Simulation summary

- TiV2Au (#216), lattice parameters set to TiV2Ir values: rSCAN density of states N(E) averaged over approximately E_F ± 0.2 eV 1.141 states/eV per atom, Fermi velocity averaged over the Fermi surface 2.368 10⁵ m/s
- MoPAs (#36), (001) biaxial strain, ε = -1.5%: BEEF-vdW density of states N(E) averaged over approximately E_F ± 0.2 eV 0.170 states/eV per atom, energy relative to the unstrained structure 7.298 meV/atom, average in-plane stress (σ_xx + σ_yy)/2 (tensile > 0) -4.806 GPa
- BaCrF6 (#166), (0001) biaxial strain, ε = -1%: r2SCAN (remark: without LO-TO splitting) highest-frequency Γ mode without LO–TO splitting 625 cm-1
- NaSr2AsO (#123): PBEsol average volume per atom 22.2 Å^3/atom
- Sc2CoAg (#123): HSE06 compression modulus 83 GPa
- HfPt5 (#65): LDA density of states N(E) averaged over approximately E_F ± 0.2 eV 0.744 states/eV per atom
- GaVO4 (#63): PET-MAD-S 1.6 (machine-learned potential) G_VRH 61.53 GPa, VRH-averaged elastic modulus E 155.4 GPa, ν_H 0.263, longitudinal wave velocity of the polycrystalline aggregate 6.557 km/s, v_t (polycrystal) 3.719 km/s, Θ_D (elastic) 545.6 K
- Sr4SbBiO (I4mm): PBEsol (remark: without LO-TO splitting) highest-frequency Γ mode without LO–TO splitting 279 cm-1
- Bi2STeCl2 (#156): r²SCAN+D3(BJ)-ATM enthalpy of formation -0.74 eV atom⁻¹
- La3RuZn2 (P4/mmm), -0.8% biaxial strain in the (001) plane: HISS calculated E_gap 0.00 eV
- K2CaMgF6 (#225), lattice parameters set to Rb2CaMgF6 values: HSE06+BSE binding energy E_bind of the lowest momentum-direct exciton 1.611 eV, real part of the complex refractive index at 589 nm with excitonic effects 1.476
- Ti2Ge (I4/mcm): PBEsol density of states N(E) averaged over approximately E_F ± 0.4 eV 0.660 states/eV per atom, highest zone-center phonon frequency of the computed cell 349.8 cm-1
- CsHSe (#11): r2SCAN softest optical mode frequency at q = 0 (negative if unstable) 20.39 cm-1, mean clamped-ion dielectric constant 2.845, long-wavelength index of refraction (isotropic average) 1.687
- Pd4AuSn (C2): MS-B86bl average volume per atom 15.9 Å^3/atom
- SrAgZnAl2 (#44): HSE12s+SOC density of states N(E) averaged over approximately E_F ± 0.2 eV 0.414 states/eV per atom
- In3Ga2P3Sb2 (#160), +1% strain applied along the [1-100] axis: r2SCAN average volume per atom 27.2 Å^3/atom